DFT results

Calculations on Ag3PdAu2Sn8 (space group Pm) with PET-MAD-S 1.6 (machine-learned potential) yield a shear modulus (Hill average) of 18.23 GPa, a Young's modulus (Hill average) of 50.16 GPa, a highest zone-centre vibration of the computed cell of 171.4 cm⁻¹, an energy of mixing from Pd2AuSn4 and Ag2AuSn4 in the R-3m structure of 5.923 meV/atom, a Poisson's ratio (Hill average) of 0.376 and a longitudinal speed of sound in a polycrystal of 3.195 km/s.
Calculations on a neutral Mg-on-Au antisite in BaMgAu2Ga (space group I-4m2) (25-atom cell, from the pure elements) with optB88-vdW (remark: doubtful: it includes the strain energy of another functional's geometry) yield a formation energy of 1.42 eV.
With DFT-LDA, we obtain for the (11-20) surface of K2CuCoH6 (space group P-3m1) (8.3 Å film) an electron affinity of 2.83 eV.
Calculations on In2GaTe2Se (space group I4mm) with HSEsol yield a density of states within about 0.4 eV of the Fermi level of 0.386 states/eV per atom.